Calculated properties

Crystal & Symmetry & Case & experimental value & Method & Result \\
\hline
BeRh$_6$CaSi$_3$ & P$\bar{6}$m2 & - & - & r²SCAN & total magnetic moment per atom 0.00 μB per atom \\
pyrite-type SiP$_2$ & - & - & SiP2 (phase not stated): band gap = 2.0 eV & HSE & theoretical band-gap energy 0.00 eV \\
LiB$_6$C & Amm2 & gap: G0W0, wavelength: 1550, thickness: 500 & - & r²SCAN & theoretical Kane energy at the minimum direct band gap 0.00 eV \\
Ni$_3$Bi$_4$Se$_3$ & R$\bar{3}$m & - & - & r²SCAN & volume 23.6 Å³/atom \\
CsCl$_2$F$_7$ & C2/m & - & - & HSE & theoretical smallest valence-to-conduction band separation at the same k-point 4.82 eV; mass density 2.33 g cm⁻³; ΔE vs. competing phases 21 meV atom⁻¹ \\
Rb4CdSbCl3 & Pmn21 & - & - & a calculation of effective masses (r2SCAN on HSE06's structure, without spin-orbit coupling) & average effective mass of the heavier carrier (r2SCAN) 0.29 mₑ \\
Zr(OH)2F2·5H2O & P-1 & - & - & r2SCAN+rVV10 & frequency of the lowest-lying optical mode 69 cm⁻¹; wavenumber of the highest vibrational mode at the Brillouin zone center with TO–LO splitting 3767 cm⁻¹ \\
GaCuCl$_4$ & P$\bar{4}$2c & - & - & HSE06+D3 & theoretical band-gap energy 3.86 eV \\